Calculated properties

compound; space group; case; method; result
monoclinic Zn2WO4; C2/c, no. 15; -; r²SCAN+U; bulk elastic modulus 92 GPa
zinc-blende MgTe; -; temperature: 600, carriers: electrons, doping: 19; AMSET, without screening, in r²SCAN with spin-orbit coupling; "electron mobility at 600 K (AMSET) 39 cm²/Vs; Seebeck coefficient calculated with AMSET at 600 K and an electron concentration of 10¹⁹ cm⁻³ -346 μV K⁻¹; n-type PF_max at 600 K calculated with AMSET 12.6 μW/(cm K²)"
monoclinic NbVO4; P2_1/c, no. 14; -; r²SCAN+U; wavenumber of the lowest optical phonon at the Γ point 93 cm⁻¹
hexagonal ZrMoP; P-62m, no. 189; -; linear response in r²SCAN; electron-phonon mass enhancement parameter λ 0.28